According to r2SCAN+D3(BJ)-ATM, the (100) surface of Ti2WB2 (P4/mbm) (9.0 Å film) has a work function of 3.9 eV.
At the HSE level, the (11-20) face of MgTi2C (No. 166) (slab thickness = 9.2 Å) shows a work function of 3.3 eV.
According to r²SCAN, a (010) surface slab of Sc3Ta2NbC6 (approximately 14 Å in thickness, {11-20}-oriented in the parent hexagonal frame, zirconium in place of the outermost scandium) has a work function of 3.8 eV.
At the GGA-PBEsol level, a (010) film of CaAuZn2 (about 10 Å thick (on the ordered crystal's own axes), with Sr for the outermost Ca) shows a work function of 2.4 eV.
At the r²SCAN level, the (110) face of Pt2Pd3Cu (No. 123) (slab thickness = 3.9 Å) shows a work function of 5.3 eV.
According to r²SCAN, the (10-10) surface of Ta4W2Mo3 (P-3m1) (11.7 Å film) has a work function of 4.1 eV.
At the HSE level, a (11-20) surface slab of AgZnGa (around 9 Å in thickness) shows a work function of 4.3 eV.
At the r²SCAN level, the (100) surface of SrAuIn (Pnma) (3.8 Å film) shows a work function of 3.3 eV.